With r2SCAN meta-GGA, we obtain for ScYPt2 in P4/mmm a density of 11.24 g/cm³, a mean distance to the nearest neighbour of 2.886 Å, a lattice constant a of 3.361 Å, a lattice constant c of 6.854 Å and a mean distance from the Sc site to its 14 nearest neighbours of 3.072 Å.